Simulation summary

According to r²SCAN, a neutral Al vacancy defect (Vac(Al)) (site 2 of 3) in RuCo2Ni3Al6 in I4mm (24-atom supercell, elemental reference states) has a defect formation energy of 3.2 eV.

At the SevenNet-0 (machine-learned potential) level, a neutral S interstitial in Cu5Si2S7 in C2 (28-atom cell, from the pure elements) shows a defect formation energy of 1.8 eV.